Simulation summary

Q: What does DFT-LDA give for a neutral vacant Cl site in K3ClI2 (C2/m, #12) (+2.4% biaxial strain in the (11-20) plane of the ordered structure, 24-atom supercell, referenced to the pure elements)?
A: The defect formation energy is 4.72 eV.

Task: estimate the GGA-PBE result for a P substitutional on O (next to 2 Nb) in zirconium niobium oxide ZrNbO4 (P-4m2, #115) (sublattice concentration 1/16).
Answer: unit-cell edge length c 5.600 angstrom, average distance from the dopant site to its 2 nearest neighbors 2.434 angstrom and volume change per atom 9.697 %